Formula  Space group  System  Theory  Remark  Resonance frequency for phonon scattering [THz]
4H-silicon carbide  -  H(i), 4H polytype, charge +1  HSE06 (partly with r2SCAN force constants) + T-matrix  not checked against measurements; the defect's scattering is probably a little low; a weak resonance can come from the cell's size; rough, as an atom is too loosely held to be harmonic  4.1
α-germanium  -  Bi(Ge), charge +1  r2SCAN + T-matrix  not checked against measurements  1.6
C  Fd-3m  interstitial O, neutral  r2SCAN + T-matrix  not checked against measurements; rough, as an atom is too loosely held to be harmonic  3.6
BN (boron nitride)  F-43m  Ga(B), neutral  HSE06 (partly with r2SCAN force constants) + T-matrix  not checked against measurements  7.3
2H-aluminum nitride  -  Cr(Al), charge +1, 2 unpaired electrons  PBEsol (partly with r2SCAN force constants) + T-matrix  not checked against measurements; the defect's scattering is probably a little low; a weak resonance can come from the cell's size; leaves out scattering by the defect's spin or reorientation  5.3
diamond cubic silicon  Fd-3m  Pd(Si), neutral  r2SCAN + T-matrix  not checked against measurements; rough, as its electronic state depends on the k-points; rough, as an atom is too loosely held to be harmonic  1.1
zinc-blende indium(III) phosphide  -  F(P), neutral, F relaxed off the site, like an interstitial beside a vacancy  r2SCAN + T-matrix  not checked against measurements; rough, as an atom is too loosely held to be harmonic  3.1